First-principles data

| Formula | System | Theory | Remark | Result |
|---|---|---|---|---|
| the aqueous cleavage of the Y-O bond of Y(OH)2(H2O)-OSi(OH)3 (a cluster model of a silicate of Y) by H3PO4 | 3 further explicit waters, etchant at 1 mol/L, a path on which the metal first binds the new group | LC-ωPBE-D3(BJ)/SMD//B3LYP-D4 | this method missed its lab check; in ωB97M-V/SMD it lies below a neighboring minimum, so is no barrier from that side; includes the metal's uptake of water; the metal may hold too few waters; forms with a further bridge, which can be much lower, were left out | ΔG‡ for Y-O bond cleavage via TS3 measured from the separated reactants at 25 °C -104.6 kJ mol⁻¹ |
| a 4-layer stack of MoS2 in AbA CaC BcB CbC stacking | sites lettered from the bottom, anions in capitals | rev-vdW-DF2 with spin-orbit coupling | not checked against measurements | valence-band maximum (VBM) at Γ vs. vacuum above the slab -5.498 eV; proportion of the valence-band-edge state localised in layer 1 from the bottom 20 %; proportion of the valence-band-edge state localised in layer 2 from the bottom 50 %; proportion of the valence-band-edge state localised in layer 3 from the bottom 26 %; proportion of the valence-band-edge state localised in layer 4 from the bottom 4 %; E<sub>CBM</sub>(0.53 Γ→K) − E<sub>vac</sub> (top side) -4.555 eV |
| Cu2O(100) with 5.6 bridging OH per nm² (a model of copper's native oxide) | tetrakis(dimethylamido)titanium adsorbed, 1.43 nm² cell, gas at 10 Pa | transition-state theory on rev-vdW-DF2//r²SCAN+rVV10 | not checked against measurements | base-10 logarithm of the equilibrium fractional coverage of the intact adsorbate at 250 °C, without reactions -6.8 |
| amorphous multicomponent oxide with In, Ga and Zn cations in a mole ratio of 1:1:4 | O atom (neighbours Zn at 1.95 Å (which has 4 O), In at 2.11 Å (5 O), In at 2.18 Å (5 O), Zn at 2.21 Å (5 O); 2.82 Å from the defect) at an O vacancy (charge +2; the missing O was bonded to 1 In and 3 Zn; nearest metals Zn at 2.4 Å, Zn at 2.4 Å, Zn at 2.4 Å, In at 2.6 Å and Zn at 3.1 Å) | r²SCAN with a full core hole | such values missed their lab check; a learned potential made the glass; includes a lasting rearrangement of the glass | O K-edge absorption onset shift relative to the same atom without the defect -0.53 eV; O K-edge XANES centroid shift (same atom, with defect minus without) 0.03 eV |
| elementary step cyclo[C(C(C)(CH<sub>3</sub>))CCC(CH<sub>2</sub>)CHCH]* + O* -> cyclo[C(C(C)(CH<sub>3</sub>))CCC(CH)CHCH]* + OH* on the Ru(0001) surface | - | harmonic transition-state theory on rev-vdW-DF2 | this method missed its lab check on barriers | 200 °C forward rate constant per site at unit coverages, log10(k/s⁻¹) -2.8; 300 °C forward rate constant per site at unit coverages, log10(k/s⁻¹) 0.0; 400 °C forward rate constant per site at unit coverages, log10(k/s⁻¹) 2.0; log10 of the backward rate constant in site⁻¹ s⁻¹ at 300 °C and unit coverages 8.9 |
| melt-quenched amorphous InGaZnO<sub>4</sub> (quench rate 3 K/ps) | Zn atom (neighbours O at 1.87, 1.89 and 1.97 Å; nearest metal Ga at 2.95 Å; 2.3 Å from the defect) at an O vacancy (charge +2; the missing O was bonded to 1 In, 1 Ga and 1 Zn; nearest metals Zn at 2.3 Å, Zn at 2.8 Å, Ga at 3.0 Å, Ga at 3.0 Å and In at 3.2 Å) | LAK on r²SCAN geometries | such values missed their lab check; a learned potential made the glass | ⁶⁷Zn quadrupole coupling C_Q (eQV_zz/h) 55.7 MHz; electric field gradient asymmetry parameter 0.33 |
| P42/nmc-phase ZrO<sub>2</sub> with 6.25% La cation substitution, charge-compensated by vacancies on 1.56% of O sites, plus uncompensated vacancies on another 1.56% of O sites | zero stress, one Zr<sub>30</sub>La<sub>2</sub>O<sub>62</sub> special quasirandom structure (SQS) | DFT-r2SCAN | not checked against measurements | shortest lattice parameter of the pseudocubic cell 5.126 Å; intermediate pseudo-cubic cell parameter 5.133 Å; longest pseudocubic lattice constant 5.253 Å |
| gas-phase ion-pair formation e⁻ + GaMe2(CH2tBu) → GaMe(CH2tBu)⁺ + CH3⁻ + e⁻ | - | PBE0-D3(BJ)//ωB97X-D3(BJ) | not checked against measurements | 0 K thermochemical threshold energy 8.76 eV |
| gaseous c-C5HF7 | name: 1,3,3,4,4,5,5-heptafluorocyclopentene | PBE0-D3(BJ)//ωB97X-D3(BJ) | - | vertical IE 11.55 eV; adiabatic IE 11.06 eV |
| InP (F-43m) with Cd on 6.25% of the In sites (1.2×10²¹ cm⁻³) | periodic array of neutral dopants, at the undoped r2SCAN+rVV10 lattice, no spin-orbit coupling | HSE06 on r²SCAN geometries | this method missed its lab check | absorption-edge blueshift of the pristine host in the rigid-band approximation (RBA) at equivalent hole doping 0.536 eV; hole optical mass from rigid-band filling of the pure host to the same carrier concentration 0.522 m₀; unscreened intraband plasma energy ħω_p of the dopant-free host with the Fermi level rigidly shifted to the same hole density 1.80 eV |
| P-doped Pd(111) (one substitutional dopant, site 4.5 Å below the surface) | - | BEEF-vdW on rescaled rev-vdW-DF2 geometries | the same calculation in rev-vdW-DF2 missed its lab check on pure metals | substitutional incorporation energy (P source: gaseous PH<sub>3</sub> minus 3/2 H<sub>2</sub>, Pd sink: crystalline Pd) -1.08 eV |
| surface step SiN(CH<sub>3</sub>)<sub>2</sub>* + H* → HN(CH<sub>3</sub>)<sub>2</sub>* + Si* over Si-terminated NiSi<sub>2</sub>(111) | - | harmonic transition-state theory on rev-vdW-DF2 | this method missed its lab check on barriers; the saddle is only one stage's, and another may be higher; DFT didn't follow the whole path | 200 °C forward rate constant per site at unit coverages, log10(k/s⁻¹) 4.3; 300 °C forward rate constant per site at unit coverages, log10(k/s⁻¹) 6.0; 400 °C forward rate constant per site at unit coverages, log10(k/s⁻¹) 7.2; log10 of the backward rate constant in site⁻¹ s⁻¹ at 300 °C and unit coverages 6.7 |